DFT results

YScGaN₃ [P3m1], +1.5% uniaxial strain along [1-100]
functional: ωB97X
calculated Eg (direct): 7.600 eV

B3 beryllium selenide, +1.6% biaxial strain in the (110) plane, other dimensions held
functional: DFT-LDA
calculated Eg (direct): 4.070 eV
experiment: unstrained BeSe (zincblende, F-43m): smallest direct gap = 5.5 eV (direct gap at zone centre)